interstitial Sb atom in amorphous hydrogenated silicon nitride, a-SiN:H, containing 20 at.% H, energetically preferred site of each cell, arithmetic mean over cells
functional: HSE06 on r²SCAN geometries
remark: not checked against measurements; the glass is a bond-switching model; the guest binds to a flaw of the glass in some cells
charge-state transition level (3+/2+) referenced to the VBM: 1.03 eV
charge-state transition level (2+/+) referenced to the VBM: 1.34 eV
charge-state transition level (+/0) referenced to the VBM: 2.12 eV
charge-state transition level (0/−) referenced to the VBM: 2.63 eV

zinc-blende boron monophosphide, Si_B defect
functional: r²SCAN with HSE06 band edges + a hydrogenic model with r²SCAN's band mass
remark: this method missed its lab check
charge-state transition level (+/0) referenced to the VBM: 1.91 eV
charge-state transition level (+/0) under the CBM: 0.06 eV

β-Si3N4 [P63/m], Pt on Si's site, net spin 0 μB at charge 0 and 1 μB at charge -1
functional: DD-r²SCAN
charge-state transition level (0/−) referenced to the VBM: 2.44 eV
charge-state transition level (0/−) under the CBM: 4.51 eV

zinc-blende gallium monoarsenide, Ti_Ga defect, spin-polarized, total moment 0 μB at charge state +1 and 1 μB at charge state 0
functional: DD-r²SCAN
charge-state transition level (+/0) referenced to the VBM: 0.41 eV
charge-state transition level (+/0) under the CBM: 0.93 eV
observed: GaAs (F-43m): defect level above the valence band 0.6 eV (for Ti, donor, Ti3+/Ti4+, Ga site, capacitance spectroscopy), defect level below the conduction band 1 eV (for Ti, donor, substitutional, DLTS and capacitance transient)

c-elemental silicon, W_Si defect, lowest-energy configuration for each charge state
functional: r2SCAN meta-GGA
remark: one charge would lose its carrier to a band
charge-state transition level (0/−) referenced to the VBM: 0.79 eV
pressure coefficient of the (0/-1) transition level relative to the valence band maximum: -12 meV/GPa
shift per unit pressure of the (0/-1) trap depth measured from the conduction band edge, EC − ET: -6 meV/GPa

β-carborundum, Re_C defect
functional: HSE06 hybrid DFT
remark: spin-orbit coupling matters here, and is left out; less sure for a partly filled d or f shell; a charge may not be stable
charge-state transition level (3+/2+) referenced to the VBM: 0.22 eV
charge-state transition level (3+/2+) under the CBM: 2.01 eV

substitutional Fe–S vacancy complex, with Fe at the Mo site, in freestanding monolayer 2H-MoS₂
functional: r²SCAN+rVV10
remark: such values missed their lab check
charge-state transition level (+/0) referenced to the VBM: 0.20 eV
charge-state transition level (+/0) under the CBM: 1.57 eV
charge-state transition energy E(+1/0) on the absolute vacuum scale: -5.96 eV
charge-state transition level (0/−) referenced to the VBM: 1.28 eV
charge-state transition level (0/−) under the CBM: 0.49 eV
charge-state transition energy E(0/-1) on the absolute vacuum scale: -4.88 eV

2H-aluminium nitride, Re_Al defect
functional: DD-RSH-CAM
remark: spin-orbit coupling matters here, and is left out; less sure for a partly filled d or f shell
charge-state transition level (+/0) referenced to the VBM: 3.81 eV
charge-state transition level (+/0) under the CBM: 2.59 eV
charge-state transition level (0/−) referenced to the VBM: 4.64 eV
charge-state transition level (0/−) under the CBM: 1.76 eV
charge-state transition level (−/2−) referenced to the VBM: 5.94 eV
charge-state transition level (−/2−) under the CBM: 0.45 eV

tungstenite (tungsten(IV) sulfide) [#194], Li_W defect
functional: r²SCAN+rVV10 with HSE06 band edges
remark: a charge may not be stable; an unsure finite-size correction
charge-state transition level (2−/3−) referenced to the VBM: 1.56 eV
charge-state transition level (2−/3−) under the CBM: 0.02 eV

zinc-blende cadmium monosulfide, As_Cd defect
functional: HSE06 hybrid DFT
charge-state transition level (3+/+) referenced to the VBM: 0.39 eV
charge-state transition level (3+/+) under the CBM: 1.71 eV

Al₇InN₈ [#8], Cᵢ defect, chemically ordered alloy
functional: DD-RSH-CAM
remark: a lower state may be missing; this method missed its lab check
charge-state transition level (4+/2+) referenced to the VBM: 1.04 eV
charge-state transition level (4+/2+) under the CBM: 4.18 eV
charge-state transition level (2+/+) referenced to the VBM: 2.56 eV
charge-state transition level (2+/+) under the CBM: 2.67 eV
charge-state transition level (+/0) referenced to the VBM: 3.29 eV
charge-state transition level (+/0) under the CBM: 1.93 eV

YAl3N4 [Cm], Sb on Al's site, an ordered alloy, on the 2a site with 4 N neighbours at a mean 1.96 Å
functional: G0W0@r²SCAN + r²SCAN relaxation energies
remark: a charge may not be stable; the host's gap may be too narrow; not converged with the cell's size; not checked against measurements
charge-state transition level (2+/+) referenced to the VBM: 1.96 eV
charge-state transition level (+/0) referenced to the VBM: 1.76 eV

alpha-aluminum(III) oxide [#167], Os_Al defect, μ_tot(q = -4) = 1 μB, μ_tot(q = -5) = 2 μB, q = -4 in a metastable atomic configuration
functional: r2SCAN meta-GGA
remark: one charge is never the lowest (negative U); the same atoms are lower as another defect; an unsure charge correction; this method missed its lab check
charge-state transition level (4−/5−) referenced to the VBM: 5.77 eV
charge-state transition level (4−/5−) under the CBM: 1.38 eV

an extra Ru atom in hydrogenated amorphous silicon, with 10% H, mean over cells' lowest sites
functional: DD-PBE0 on r²SCAN geometries
remark: not checked against measurements; a learned potential made the glass; an electronic state is unsure
charge-state transition level (0/−) referenced to the VBM: 0.89 eV

periclase (magnesium monoxide), Na_Mg-V_O, lowest-energy configuration for each charge state
functional: HSE06 hybrid DFT
remark: not checked against measurements
charge-state transition level (+/0) referenced to the VBM: 3.14 eV
pressure coefficient of the (+1/0) transition level relative to the valence band maximum: -12 meV/GPa
shift per unit pressure of the (+1/0) trap depth measured from the conduction band edge, EC − ET: 77 meV/GPa

low quartz (silicon(IV) oxide), Pt_Si defect, μ_tot(q = -1) = 1 μB, μ_tot(q = -2) = 0 μB, q = -2 in a metastable atomic configuration
functional: DD-r²SCAN
charge-state transition level (−/2−) referenced to the VBM: 7.15 eV
charge-state transition level (−/2−) under the CBM: 3.43 eV